Computed values

At the GAM level, CrGe4 (Im-3m) shows a theoretical bandgap of 0.00 eV.
According to HSE06+D3(BJ), LuYAt6 (Amm2, No. 38) has a theoretical bandgap of 2.50 eV.
According to HSE06, Al6Co4NbTa (I4/mmm, No. 139) (under biaxial strain of +1% in the (100) plane) has a theoretical bandgap of 0.00 eV.
According to mBJ, ZnHg2CdS4 (P3m1, No. 156) has a theoretical bandgap of 1.39 eV.
According to evGW0@r²SCAN, ZnAu2SiTe4 (I-4, No. 82) has a theoretical bandgap of 0.50 eV.
At the HSE06 level, Ga2Cu4Pt5Ni (C2/m, No. 12) (at 4 GPa) shows a theoretical bandgap of 0.00 eV.
At the r²SCAN level, PbSnAg2Br6 (Cm, No. 8) (biaxially strained by +2% in the (001) plane, cell otherwise fixed) shows a theoretical bandgap of 2.95 eV.
According to PBEsol, NbLaCaBaO6 (I-4, No. 82) has a theoretical bandgap of 3.53 eV.